Simulation summary

Crystal	Space group	Method	Result
LaCrRuP2	I-4m2	r2SCAN	first-neighbor distance r(Cr–P) 2.34 Å; first-neighbor distance r(Ru–P) 2.34 Å; first-neighbor distance r(La–P) 3.21 Å
Ag5ZnF8	I-4	r2SCAN	first-neighbor distance r(Zn–F) 1.98 Å; first-neighbor distance r(Ag–F) 2.13 Å
Ca2Pd3As5	Ibam, no. 72	r2SCAN	first-neighbor distance r(Pd–As) 2.48 Å; first-neighbor distance r(Ca–As) 2.99 Å
NiBiAs	Pmn21	r2SCAN	first-neighbor distance r(Ni–As) 2.36 Å; first-neighbor distance r(Ni–Bi) 2.65 Å
PbIn2Br8	C2/c	r2SCAN+rVV10	first-neighbor distance r(In–Br) 2.47 Å; first-neighbor distance r(Pb–Br) 3.04 Å
Sc4SnC2As	P-6m2, no. 187	r2SCAN	first-neighbor distance r(Sc–C) 2.29 Å; first-neighbor distance r(Sc–As) 2.81 Å; first-neighbor distance r(Sc–Sn) 3.17 Å
Y4Te3S	Cmmm, no. 65	r2SCAN+rVV10	first-neighbor distance r(Y–S) 2.70 Å; first-neighbor distance r(Y–Te) 3.01 Å
YTi2Fe9	R-3m, no. 166	r2SCAN	nearest-neighbour Fe–Fe distance 2.40 Å; first-neighbor distance r(Ti–Fe) 2.81 Å; first-neighbor distance r(Y–Fe) 2.85 Å
K3Cu2Cl6	Immm	r2SCAN+U+rVV10	first-neighbor distance r(Cu–Cl) 2.37 Å; first-neighbor distance r(K–Cl) 3.09 Å
Tl3PaI2Br6	C2/m	r2SCAN+rVV10	first-neighbor distance r(Pa–Br) 2.70 Å; first-neighbor distance r(Tl–Br) 3.31 Å; first-neighbor distance r(Tl–I) 3.34 Å
Cu2MgSnTe4	Pmn21	r2SCAN+rVV10	first-neighbor distance r(Cu–Te) 2.56 Å; first-neighbor distance r(Mg–Te) 2.78 Å; first-neighbor distance r(Sn–Te) 2.79 Å
LaCuO3	Pnma, no. 62	r2SCAN	first-neighbor distance r(Cu–O) 1.95 Å; first-neighbor distance r(La–O) 2.43 Å